Computed values

Calculations on perovskite CaHfO3 ((001) film at -1% biaxial strain, space group P21/m) with r2SCAN+rVV10 (remark: not checked against measurements) yield an effective coordination number of Hf of 6, a largest displacement of Hf from its ideal site of 0.00 Å and a largest displacement of O from its ideal site of 0.64 Å. Calculations on orthorhombic Pca2₁ HfO2 (clamped to the polar phase's (111) plane at +3% biaxial strain, in its own lowest orientation) with r2SCAN+rVV10 yield an effective coordination number of Hf of 6.6, a mean bond length of Hf of 2.142 Å, an effective coordination number of O of 3.3 and a mean bond length of O of 2.143 Å. With r2SCAN+rVV10, we obtain for the 8-formula-unit SrHfO3 perovskite supercell with 1 Al substituted for Hf and 1 F for O (lowest arrangement found, stress-free, space group P1) (remark: not checked against measurements) an effective coordination number of Hf of 5.9, a largest displacement of Hf from its ideal site of 0.14 Å, a mean bond length of Al of 1.941 Å, a shortest bond of Al of 1.864 Å, an effective coordination number of Al of 5.8 and a largest displacement of Al from its ideal site of 0.11 Å. With r2SCAN+rVV10, we obtain for Hf0.5Zr0.5O2 (T phase, P42/nmc symmetry) (clamped to the polar phase's (111) plane at -2% biaxial strain, in its own lowest orientation, one quasi-random Hf16Zr16O64 cell) (remark: the tetragonal cell is distorted, and is tetragonal only on average) an effective coordination number of Hf of 6.3, a mean bond length of Hf of 2.122 Å, an effective coordination number of Zr of 6.3, a mean bond length of Zr of 2.134 Å, an effective coordination number of O of 3.2 and a mean bond length of O of 2.130 Å. Calculations on Mg/Hf co-doped rocksalt Al0.67Sc0.33N with 8.33% Mg and 8.33% Hf on the cation sites (stress-free, one quasi-random Al24Sc16Hf4Mg4N48 cell) with r2SCAN+rVV10 yield an effective coordination number of Hf of 5.9, a mean bond length of Hf of 2.161 Å, an effective coordination number of N of 5.7 and a mean bond length of N of 2.127 Å. Calculations on o-Hf0.5Zr0.5O2 (Pca2₁, polar) with 3.12% of O sites vacant and uncompensated ((001) film at +2% biaxial strain, one quasi-random Hf16Zr16O62 cell) with r2SCAN+rVV10 yield an effective coordination number of Hf of 6.6, a mean bond length of Hf of 2.145 Å, an effective coordination number of Zr of 6.3, a mean bond length of Zr of 2.154 Å, an effective coordination number of O of 3.4 and a mean bond length of O of 2.149 Å. With r2SCAN+rVV10, we obtain for N-doped m-HfO2 (P21/c), 3.12% of anion sites substituted, with 1.56% compensating O vacancies (stress-free, Hf32O61N2 cell) an effective coordination number of Hf of 6.7, a mean bond length of Hf of 2.126 Å, an effective coordination number of N of 3.8, a mean bond length of N of 2.124 Å, an effective coordination number of O of 3.4 and a mean bond length of O of 2.127 Å. Calculations on Hf-doped SrTiO3 perovskite (1 Hf replacing Ti per 4 f.u.) ((110) film at 0% biaxial strain, space group P1) with r2SCAN+rVV10 (remark: not checked against measurements; for one orientation of the dopants) yield an effective coordination number of Hf of 6, a largest displacement of Hf from its ideal site of 0.03 Å, a mean bond length of Ti of 1.949 Å, a shortest bond of Ti of 1.870 Å, an effective coordination number of Ti of 5.8 and a largest displacement of Ti from its ideal site of 0.12 Å. With r2SCAN+rVV10, we obtain for (Al, Ta) co-doped SrHfO3 perovskite (1 Al and 1 Ta on Hf sites per 8 f.u.) (lowest arrangement found, stress-free, space group P-1) (remark: not checked against measurements) an effective coordination number of Hf of 6, a largest displacement of Hf from its ideal site of 0.00 Å, a mean bond length of Ta of 1.989 Å, a shortest bond of Ta of 1.986 Å, an effective coordination number of Ta of 6 and a largest displacement of Ta from its ideal site of 0.00 Å.